First-principles data

We ran ωB97X-D3(BJ) on vapor-phase SiCl2 insertion into a bond of AlH(CH3)2 producing AlH(SiCl2CH3)(CH3) and found that its Hirshfeld partial charge on Al in the reaction product is 0.46 e and its Hirshfeld partial charge on Si in the reaction product is 0.21 e.